Formula & Space group & Theory & Remark & ΔE (vs. I-4m2 phase) [meV atom⁻¹] \\
\hline
TiVO$_4$ & Pmn2$_1$, #31 & PET-OMat-S (machine-learned potential) & - & -4.59 \\
ordered Sn$_{0.5}$Ge$_{0.5}$ & F-43m, #216 & LDA & - & -86.88 \\
ordered Si$_{0.5}$Sn$_{0.5}$ & Pm-3m, #221 & GFN1-xTB (tight binding) & - & 67.53 \\
GeSb$_2$Se$_4$ & R-3m, #166 & PET-OMAD-S (machine-learned potential) & doubtful: it includes the strain energy of another functional's geometry & 90.07 \\
α-quartz germanium dioxide & P3$_2$21, #154 & PBE & - & -4.75 \\
rutile-type silica & - & PBE & doubtful: it includes the strain energy of another functional's geometry & 92.15 \\
ordered Si$_{0.5}$Ge$_{0.5}$ & P6$_3$/mmc, #194 & LDA (VWN) & doubtful: it includes the strain energy of another functional's geometry & 44.99 \\
rocksalt aluminum antimonide & - & PBEsol & doubtful & -29.57 \\